When NbMoGa6 (P4/mmm) (on the lattice of NbMoAl6) is calculated with MACE-MPA-0 (machine-learned potential), the shear modulus (Hill average) is 78.84 GPa, the Young's modulus (Hill average) is 204.0 GPa, the elastic constant C11 is 247.3 GPa, the elastic constant C12 is 179.9 GPa, the elastic constant C13 is 89.07 GPa and the elastic constant C33 is 278.6 GPa.